Simulation summary

1. V3TiO9 (space group Cc), element: V: PBEsol+U+V (U and V by linear response) largest moment of an atom by PBEsol+U+V 0.69 μB
2. Dy3CrO6 (space group R-3), element: Cr: PBEsol+U+V (U and V by linear response) (remark: 4f moments left out) largest moment of an atom by PBEsol+U+V 2.57 μB
3. FeSb3O7 (space group C2221), element: Fe: PBEsol+U+V (U and V by linear response) largest moment of an atom by PBEsol+U+V 3.89 μB
4. schafarzikite-type NiSb2O4, element: Ni: PBEsol+U+V (U and V by linear response) largest moment of an atom by PBEsol+U+V 1.71 μB
5. Fe3MnO5 (space group Cmcm), element: Mn: PBEsol+U+V (U and V by linear response) largest moment of an atom by PBEsol+U+V 4.16 μB
6. wolframite-type manganese(II) molybdate, element: Mn: PBEsol+U+V (U and V by linear response) largest moment of an atom by PBEsol+U+V 4.17 μB
7. Ni8Co3GeP8O32 (space group P1), element: Ni: PBEsol+U+V (U and V by linear response) largest moment of an atom by PBEsol+U+V 2.63 μB